Calculated properties

| Compound | System | Method | Remark | Harmonic frequency [cm^-1] |
|---|---|---|---|---|
| α-cristobalite SiO2(101) slab bearing 4.9 single silanols (≡Si-OH) per square nanometer of surface | band of the antisymmetric Ge-O stretch of OH bonded to Ge (one mode per cell) at the reacting site before the step Ge-O-H* + HfCl4 → Ge-O-HfCl3* + HCl (earlier: GeCl4 binds at O-H and loses Cl as HCl, then H2O replaces the grafted group's Cl with OH, releasing HCl (three times)), simulation cell of 1.6 nm² | rev-vdW-DF2 | such values missed their lab check in r2SCAN+rVV10 | 747 |
| hydroxylated (001) surface of monoclinic HfO2 with 7.6 bridging OH groups per nm² | band of the antisymmetric Hf-O stretch of O bonded to three Hf (mixed with the skeletal bend at Hf bonded to three Cl and three O; the lower in wavenumber of 2 such; one mode per cell) at the reacting site before the step O-H* + O-HfCl3* → (O)2HfCl2* + HCl (earlier: HfCl4 binds at O-H and loses Cl as HCl; one surface proton had also moved), simulation cell of 1.1 nm² | rev-vdW-DF2 | such values missed their lab check in r2SCAN+rVV10; less sure, as it couples to atoms that were held | 584 |